DFT results

[LAK on r²SCAN geometries] amorphous InGaZnO4, In atom (bonded to 5 O; 2.63 Å from the defect) at an O vacancy holding two H (charge +2; as one H on metal and a hydroxyl; the missing O was bonded to 3 In and 1 Zn; nearest metals In at 1.8 Å, Zn at 2.0 Å, In at 2.4 Å, In at 2.6 Å and Ga at 3.5 Å) (remark: such values missed their lab check, which had only other elements; a learned potential made the glass; includes a lasting rearrangement of the glass): nuclear quadrupole interaction constant C_Q(¹¹⁵In) = 246 MHz